| crystal | method | length of the breaking Zr-I bond in the transition state [Å] | imaginary frequency of the transition state (magnitude, rigid slab) [cm-1] | net Bader charge of the adsorbate at the transition state [e] | ΔZPE‡ (forward) [eV] |
|---|---|---|---|---|---|
| reaction ZrI* → Zr* + I* on Si-terminated ZrSi2(021) (axes c < a < b) | rev-vdW-DF2 | 4.31 | 51 | 0.56 | -0.01 |